| formula | space group | case | functional | remark | result |
|---|---|---|---|---|---|
| hexagonal Ti2OS2 | P-6m2 | - | DFT (PBEsol) | - | density of states within about 0.2 eV of the Fermi energy 0.935 states/eV per atom |
| tetragonal ordered RuGa0.5Al0.5 | P4/mmm | (110) facet, d_slab = 6.3 Å | DFT (PBEsol) | - | density of states within about 0.2 eV of the Fermi energy 0.998 states/eV per atom |
| monoclinic VZrS2Se2 | Pm | - | vdW-DF2 | - | density of states within about 0.2 eV of the Fermi energy 0.465 states/eV per atom; spin polarisation in the vicinity of the Fermi level 80.37 %; highest spin moment of any atom 1.294 μ_B |
| trigonal dititanium carbide | R-3m | (11-20) facet, d_slab = 4.6 Å | PBE+rVV10L | - | density of states within about 0.2 eV of the Fermi energy 1.207 states/eV per atom |
| TaNb2N3 | P-62m | (10-10) surface, 13.4 Å film | DFT (PBE) | - | density of states within about 0.2 eV of the Fermi energy 0.367 states/eV per atom |
| Al2Cu | - | (110) film, about 8 Å thick, with Ru for the outermost Al | DFT (PBE) | doubtful | density of states within about 0.2 eV of the Fermi energy 0.954 states/eV per atom |
| RuIr | R-3m | (11-20) surface, 8.1 Å film | DFT (PBE) | - | density of states within about 0.2 eV of the Fermi energy 1.347 states/eV per atom |
| tetragonal ferrous telluride | - | nanosheet, 4-layer | rev-vdW-DF2 | - | density of states within about 0.2 eV of the Fermi energy 0.692 states/eV per atom; spin polarisation in the vicinity of the Fermi level 13.46 %; highest spin moment of any atom 1.981 μ_B |
| rhombohedral ordered Sn0.5Ge0.5 | R-3m | - | DFT (PBE) | doubtful | density of states within about 0.2 eV of the Fermi energy 0.030 states/eV per atom |
| orthorhombic Hf4CN | Cmmm | - | DFT (PBE) | - | density of states within about 0.2 eV of the Fermi energy 0.464 states/eV per atom; Voigt–Reuss–Hill shear modulus 101.8 GPa; E_Hill 258.1 GPa; Poisson's ratio (Hill) 0.268; longitudinal sound velocity vl (polycrystalline) 5.005 km s⁻¹; vt (polycrystal) 2.820 km s⁻¹ |
| Au3Cu | Pm-3m | - | PW91 | - | density of states within about 0.2 eV of the Fermi energy 0.315 states/eV per atom; avg. Fermi velocity vF 8.284 10⁵ m/s |
| CsCl-type cobalt monoaluminide | - | (110) facet, d_slab = 10.0 Å | DFT (PBEsol) | - | density of states within about 0.2 eV of the Fermi energy 0.591 states/eV per atom |
| MgAl | Fd-3m | - | DFT (PBEsol) | doubtful | density of states within about 0.2 eV of the Fermi energy 0.503 states/eV per atom |
| orthorhombic iron ditelluride | - | (010) facet, d_slab = 6.2 Å | DFT (PBEsol) | doubtful | density of states within about 0.2 eV of the Fermi energy 0.887 states/eV per atom |
| TaNbN2 | Imm2 | (100) surface, 4.4 Å film | rev-vdW-DF2 | - | density of states within about 0.2 eV of the Fermi energy 0.838 states/eV per atom |
| VNb | - | film with its surfaces parallel to the (100) planes, approx. thickness 8 Å, W instead of the outermost V | DFT (LDA) | doubtful | density of states within about 0.2 eV of the Fermi energy 1.203 states/eV per atom |
| GaAl | R-3m | (10-10) surface, 6.7 Å film | PBE+D3 | doubtful | density of states within about 0.2 eV of the Fermi energy 0.392 states/eV per atom |
| tetragonal MnYSi | P4/nmm | (100) facet, d_slab = 9.7 Å | DFT (PBEsol) | - | density of states within about 0.2 eV of the Fermi energy 0.846 states/eV per atom; spin polarisation in the vicinity of the Fermi level -7.41 %; highest spin moment of any atom 2.231 μ_B |
| orthorhombic NiCoSi2 | Pmc21 | - | DFT (PBE) | - | density of states within about 0.2 eV of the Fermi energy 0.340 states/eV per atom |
| hexagonal thallium monoselenide (TlSe) | P63/mmc | (10-10) facet, d_slab = 17.9 Å | PBE+D3(BJ) | - | density of states within about 0.2 eV of the Fermi energy 0.484 states/eV per atom |
| eta2-AlCu | C2/m | (100) surface, 15.7 Å film | DFT (PBE) | - | density of states within about 0.2 eV of the Fermi energy 0.237 states/eV per atom |
| tetragonal Al6VY | I4mm | (100) facet, d_slab = 6.0 Å | DFT (PBEsol) | - | density of states within about 0.2 eV of the Fermi energy 0.715 states/eV per atom |
| tetragonal AgPd3 | I4/mmm | - | DFT (PBEsol) | - | density of states within about 0.2 eV of the Fermi energy 1.291 states/eV per atom; avg. Fermi velocity vF 2.538 10⁵ m/s |
| monoclinic Ni2Pt | P2/m | (001) facet, d_slab = 12.5 Å | DFT (PBEsol) | - | density of states within about 0.2 eV of the Fermi energy 1.675 states/eV per atom; spin polarisation in the vicinity of the Fermi level -65.18 %; highest spin moment of any atom 0.791 μ_B |